Calculated properties

[LDA] triclinic InSeCl₇ (P1), at 1 GPa: calculated energy gap = 2.78 eV
[SG4] Hf15Ru (Pm-3m): calculated energy gap = 0.00 eV